- non-crystalline SiCaO<sub>x</sub>N<sub>y</sub> (Si:Ca = 76:24, O:N = 82:18): r2SCAN+rVV10 (remark: a learned potential made the glass) Cahill–Pohl κ<sub>min</sub> at room temperature 1.1 W/(m·K), high-temperature limit of the Cahill-Pohl minimum thermal conductivity 1.3 W/(m·K), compressional wave velocity 6.30 km/s, transverse sound speed c<sub>T</sub> 3.50 km/s
- amorphous In34Sn34Zn32 oxide: r2SCAN+rVV10 (remark: a learned potential made the glass) mass density (ρ) 6.55 g/cc